Calculated properties

At the HISS level, the (1 0 0) facet of Co-Ni-Zn compound Co₂Ni₈Zn [#12] (18.2 Å film) (remark: doubtful: it includes the strain energy of another functional's geometry) shows an E_surf of -0.21 J m-2.
At the HSE level, ScBi2InO6 [R3] shows a calculated widest DOS gap near the Fermi level E_F of 4.316 eV and a calculated highest occupied to lowest unoccupied eigenvalue gap of 4.316 eV.
According to PBEsol+DMFT, cesium iron antimonide (CsFe₂Sb₂) [#139] (remark: doubtful: the cells may differ in a second way, such as a distortion that only some of them made, so their differences needn't come from the stated change) has a maximum long-time d-shell magnetic moment in the paramagnetic phase of 1.792 μ_B and a largest instantaneous d-shell magnetic moment of 2.322 μ_B.
According to OFR2, neutral interstitial C in zirconium chromium germanide (ZrCr₆Ge₆) [#191] (39-atom cell, from the pure elements) (remark: doubtful: it includes the strain energy of another functional's geometry) has a defect formation energy of 2.37 eV.
According to r²SCAN, Mn substituting for Ta (next to 8 Nb) in Ta4Nb5 [P-3m1] (1 in 16) has a substitutional energy of 0.57 eV.
At the SG4 level, substitutional Co on the Ru site (site 5 of 7) in Ru-Rh-Ni compound Ru₇Rh₂Ni [#156] (3.57% Co) shows a N(E) within ~0.4 eV of E_F of 1.045 states/eV per atom.
At the DFT-LDA level, neutral Cl on the S site in Mn₂SCl₂ [#12] (30-atom cell) (remark: doubtful) shows a net spin magnetisation per cell of 0.000 μ_B and a largest single-site spin moment (m_max) of 4.570 μ_B.
According to GGA-PBEsol, the (0 1 0) facet of barium scandium copper selenide (BaScCuSe₃) [#11] (8.0 Å film) has a valence band maximum below the vacuum level of 4.79 eV.